With r2SCAN with HSE06 band edges, we obtain for a tungsten-for-silicon substitution in GeSi3 [P-4m2, No. 115] (at the 1c lattice site of an ordered alloy, with 4 silicon neighbours averaging 2.36 Å from the site, grown to favour this defect most, with tungsten at a chemical potential of -0.93 eV and silicon at 0 eV, taking the pure elements as zero) (remark: the defect may not keep this charge in a larger cell; not checked against measurements) an E_f(q = -2, EF = E_VBM) of 6.48 eV.
With HISS, we obtain for a polar-face SiO2/4H-SiC structure with one C atom near the interface replaced by Si (0.4 Å into 4H-SiC from interface 2 (C face, (000-1), 4H-SiC/SiO2), site bonded to 4 Si) (remark: one site in one model; one charge is only metastable; includes a wider rearrangement of the stack; not converged with the cell's size; the same calculation in HSE06 missed its lab check) a (0/-2) charge transition level above the VBM of 4H-SiC of 4.27 eV.